First-principles data

crystal, symmetry, theory, remark, result
Ti2AuC, No. 160, PBEsol, -, formation energy -0.70 eV atom⁻¹
TlNO3 (thallium(I) nitrate), No. 160, vdW-DF-cx, doubtful: it relaxed to a cell whose proportions differ from the given one's by over 8%, CBM effective mass 1.55 mₑ